DFT results

* amorphous InGaZnO4 (cooled at 270 K/ps), In atom (neighbours O at 2.14, 2.16, 2.25 and 2.27 Å; nearest metal Ga at 3.06 Å; 2.02 Å from the defect) with the most spin in its sphere at an O vacancy holding one H (charge 0; as H on metal; the missing O was bonded to 2 In and 1 Ga; nearest metals In at 2.0 Å, Zn at 2.2 Å, Zn at 2.6 Å, Zn at 2.7 Å and Ga at 2.9 Å): LAK on r2SCAN geometries (remark: not checked against measurements; a learned potential made the glass; it may ionize in a larger cell; the isotropic part lacks core polarization) ¹¹⁵In hyperfine tensor average (A_xx + A_yy + A_zz)/3 6178 MHz, principal ¹¹⁵In hyperfine coupling constant of least magnitude 6102 MHz, intermediate-magnitude principal value of the ¹¹⁵In hyperfine tensor 6108 MHz, largest-magnitude principal value of the ¹¹⁵In hyperfine tensor 6324 MHz